{"formula": "Ag5PdY6", "sg": "Cmmm, no. 65", "xc": "r²SCAN", "nearest neighbours (Y–Pd) [Å]": 3.06, "nearest neighbours (Y–Ag) [Å]": 3.09}
{"formula": "Bi2EuS4", "sg": "Pnma, no. 62", "xc": "r²SCAN", "nearest neighbours (Bi–S) [Å]": 2.63, "nearest neighbours (Eu–S) [Å]": 2.98}
{"formula": "PdBiCa2O6", "sg": "P21/c, no. 14", "xc": "r²SCAN", "nearest neighbours (Pd–O) [Å]": 2.04, "nearest neighbours (Bi–O) [Å]": 2.16, "nearest neighbours (Ca–O) [Å]": 2.34}
{"formula": "Ba2Ag3In6", "sg": "P-62m", "xc": "r²SCAN", "nearest neighbours (Ag–In) [Å]": 2.77, "nearest neighbours (Ba–Ag) [Å]": 3.61}
{"formula": "FeEuOSe", "sg": "Cmc21, no. 36", "xc": "r²SCAN", "nearest neighbours (Fe–O) [Å]": 1.90, "nearest neighbours (Eu–O) [Å]": 2.41, "nearest neighbours (Fe–Se) [Å]": 2.56}
{"formula": "Mn2CrV", "sg": "P4/mmm, no. 123", "xc": "r²SCAN", "nearest neighbours (V–Mn) [Å]": 2.60, "nearest neighbours (Cr–Mn) [Å]": 2.64}
{"formula": "CaSe2", "sg": "Pa-3", "xc": "r2SCAN+rVV10", "nearest neighbours (Se–Se) [Å]": 2.38, "nearest neighbours (Ca–Se) [Å]": 2.95}
{"formula": "CrSc2Rb3S6", "sg": "C2/m, no. 12", "xc": "r²SCAN", "nearest neighbours (Cr–S) [Å]": 2.49, "nearest neighbours (Sc–S) [Å]": 2.61, "nearest neighbours (Rb–S) [Å]": 3.24}
{"formula": "CoHoB5O10", "sg": "P21/c, no. 14", "xc": "r2SCAN+U", "nearest neighbours (B–O) [Å]": 1.34, "nearest neighbours (Co–O) [Å]": 2.05, "nearest neighbours (Ho–O) [Å]": 2.24}
{"formula": "SnPuKF6", "sg": "P3, no. 143", "xc": "r2SCAN+U", "nearest neighbours (Sn–F) [Å]": 2.23, "nearest neighbours (Pu–F) [Å]": 2.40, "nearest neighbours (K–F) [Å]": 2.53}
{"formula": "PdGeSbO6", "sg": "C2/c, no. 15", "xc": "r²SCAN", "nearest neighbours (Ge–O) [Å]": 1.87, "nearest neighbours (Sb–O) [Å]": 1.95, "nearest neighbours (Pd–O) [Å]": 2.06}
{"formula": "ScZrSe", "sg": "Cmcm", "xc": "r²SCAN", "nearest neighbours (Sc–Se) [Å]": 2.72, "nearest neighbours (Zr–Se) [Å]": 2.74}
{"formula": "LiTaOsSn", "sg": "F-43m", "xc": "r²SCAN", "nearest neighbours (Li–Sn) [Å]": 2.74, "nearest neighbours (Li–Ta) [Å]": 2.74, "nearest neighbours (Ta–Os) [Å]": 2.74}
{"formula": "CoPbCa2Cl8", "sg": "P2/m, no. 10", "xc": "r2SCAN+U+rVV10", "nearest neighbours (Co–Cl) [Å]": 2.45, "nearest neighbours (Ca–Cl) [Å]": 2.73, "nearest neighbours (Pb–Cl) [Å]": 2.83}
{"formula": "BiLuRa2O6", "sg": "Fm-3m, no. 225", "xc": "r²SCAN", "nearest neighbours (Bi–O) [Å]": 2.11, "nearest neighbours (Lu–O) [Å]": 2.20, "nearest neighbours (Ra–O) [Å]": 3.05}
{"formula": "KZn2Br5", "sg": "P21/m", "xc": "r2SCAN+rVV10", "nearest neighbours (Zn–Br) [Å]": 2.32, "nearest neighbours (K–Br) [Å]": 3.49}
{"formula": "Cr7V3", "sg": "C2/m, no. 12", "xc": "r²SCAN", "nearest neighbours (V–Cr) [Å]": 2.52, "nearest neighbours (Cr–Cr) [Å]": 2.54}
{"formula": "AgNaP2O6", "sg": "C2/c, no. 15", "xc": "r²SCAN", "nearest neighbours (P–O) [Å]": 1.48, "nearest neighbours (Na–O) [Å]": 2.33, "nearest neighbours (Ag–O) [Å]": 2.45}
{"formula": "NbCuS3", "sg": "Cmcm, no. 63", "xc": "r²SCAN", "nearest neighbours (Cu–S) [Å]": 2.22, "nearest neighbours (Nb–S) [Å]": 2.55}
{"formula": "Ga4Ta5", "sg": "P63/mcm, no. 193", "xc": "r²SCAN", "nearest neighbours (Ta–Ga) [Å]": 2.59, "nearest neighbours (Ta–Ta) [Å]": 2.71}
{"formula": "Rb3GdSb2O6", "sg": "P-3m1", "xc": "r²SCAN", "nearest neighbours (Sb–O) [Å]": 1.94, "nearest neighbours (Gd–O) [Å]": 2.31, "nearest neighbours (Rb–O) [Å]": 3.01}
{"formula": "NiTb6Br10", "sg": "P-1, no. 2", "xc": "r2SCAN+rVV10", "nearest neighbours (Tb–Ni) [Å]": 2.60, "nearest neighbours (Tb–Br) [Å]": 2.80}
{"formula": "YCeTl2S4", "sg": "P2/m, no. 10", "xc": "r2SCAN+rVV10", "nearest neighbours (Y–S) [Å]": 2.75, "nearest neighbours (Ce–S) [Å]": 2.84, "nearest neighbours (Tl–S) [Å]": 3.19}
{"formula": "PuTlO", "sg": "P4/nmm, no. 129", "xc": "r²SCAN", "nearest neighbours (Pu–O) [Å]": 2.32, "nearest neighbours (Tl–Tl) [Å]": 3.26}
{"formula": "AgMnS2O8", "sg": "C2/m, no. 12", "xc": "r2SCAN+U", "nearest neighbours (S–O) [Å]": 1.44, "nearest neighbours (Mn–O) [Å]": 1.89, "nearest neighbours (Ag–O) [Å]": 2.39}
{"formula": "GaPd12Mn3", "sg": "P4/mmm, no. 123", "xc": "r²SCAN", "nearest neighbours (Pd–Ga) [Å]": 2.73, "nearest neighbours (Pd–Pd) [Å]": 2.73, "nearest neighbours (Mn–Pd) [Å]": 2.76}
{"formula": "Ra3As2S8", "sg": "P-3m1", "xc": "r2SCAN+rVV10", "nearest neighbours (As–S) [Å]": 2.14, "nearest neighbours (Ra–S) [Å]": 3.13}
{"formula": "Hg4K3", "sg": "Immm, no. 71", "xc": "r²SCAN", "nearest neighbours (Hg–Hg) [Å]": 2.95, "nearest neighbours (K–Hg) [Å]": 3.53}
{"formula": "La3YIn12", "sg": "P4/mmm", "xc": "r²SCAN", "nearest neighbours (In–In) [Å]": 3.27, "nearest neighbours (Y–In) [Å]": 3.27, "nearest neighbours (La–In) [Å]": 3.35}
{"formula": "In2AuAg", "sg": "Amm2, no. 38", "xc": "r²SCAN", "nearest neighbours (Ag–In) [Å]": 2.82, "nearest neighbours (Au–In) [Å]": 2.83}
{"formula": "PaCe2Rb2Se6", "sg": "C2/m, no. 12", "xc": "r2SCAN+rVV10", "nearest neighbours (Pa–Se) [Å]": 2.87, "nearest neighbours (Ce–Se) [Å]": 2.98, "nearest neighbours (Rb–Se) [Å]": 3.45}
{"formula": "Tm5B2O6F9", "sg": "C2/c, no. 15", "xc": "r²SCAN", "nearest neighbours (B–O) [Å]": 1.36, "nearest neighbours (Tm–F) [Å]": 2.16}